We ran DD-RSH-CAM on Ru on Zn's site in zinc-blende ZnSe (F-43m) and found that its r_min(Ru–Se), charge state q = +2 is 2.36 angstrom, its ruthenium displacement from the lattice site in the +2 charge state is 0.07 angstrom, its r_min(Ru–Se), charge state q = +1 is 2.39 angstrom, its ruthenium displacement from the lattice site in the +1 charge state is 0.11 angstrom, its r_min(Ru–Se), charge state q = 0 is 2.52 angstrom and its ruthenium displacement from the lattice site in the 0 charge state is 0.02 angstrom.